Simulation summary

r2SCAN+rVV10 predicts that a ferroelectric Pca2_1 ZrO2(001) film sandwiched between Ti-terminated TiN(111) electrodes under short-circuit conditions (8 cation planes thick, rock-salt TiN strained to fit the film, abrupt single-domain model, polarization counted from cubic fluorite, with 1/2 N added for each outermost cation at its top interface, polarized toward the top interface, planes counted from the interface that the polarization points away from) (remark: not checked against measurements) has an out-of-plane polar cation–anion displacement δz in cation plane 2 of 0.24 angstrom, an out-of-plane polar cation–anion displacement δz in cation plane 3 of 0.26 angstrom, an out-of-plane polar cation–anion displacement δz in cation plane 4 of 0.26 angstrom, an out-of-plane polar cation–anion displacement δz in cation plane 5 of 0.26 angstrom, an out-of-plane polar cation–anion displacement δz in cation plane 6 of 0.26 angstrom and an out-of-plane polar cation–anion displacement δz in cation plane 7 of 0.18 angstrom. r2SCAN+rVV10 predicts that an MFM capacitor at V = 0 (film: Pca21 Hf0.5Zr0.5O2 (001), both electrodes: Mo (110)) (8 cation planes thick, ordered alloy, bcc Mo strained to fit the film, abrupt single-domain model, polarization counted from cubic fluorite, with Hf in place of all the outermost cations at its top interface, polarized away from the top interface, planes counted from the interface that the polarization points away from) (remark: not checked against measurements) has an out-of-plane polar cation–anion displacement δz in cation plane 2 of 0.27 angstrom, an out-of-plane polar cation–anion displacement δz in cation plane 3 of 0.29 angstrom, an out-of-plane polar cation–anion displacement δz in cation plane 4 of 0.29 angstrom, an out-of-plane polar cation–anion displacement δz in cation plane 5 of 0.29 angstrom, an out-of-plane polar cation–anion displacement δz in cation plane 6 of 0.30 angstrom and an out-of-plane polar cation–anion displacement δz in cation plane 7 of 0.29 angstrom.